| compound | case | theory | remark | A_iso(¹⁷⁷Hf) [MHz] | ¹⁷⁷Hf dipolar HFC A_dip (A∥ = A_iso + 2A_dip) [MHz] |
|---|---|---|---|---|---|
| m-hafnia | C-for-O substitution paired with a Nb-for-Hf substitution, charge +2, spin 1/2, on the O site with 3 Hf at a mean 2.08 Å, about C1 symmetry, nucleus: Hf with 7 O at 2.04 to 2.29 Å, 3.06 Å from the atom with the most spin | PBEsol on HSE06 geometries | hardly checked against measurements for such a metal; the isotropic part lacks core polarization | 18.9 | 1.26 |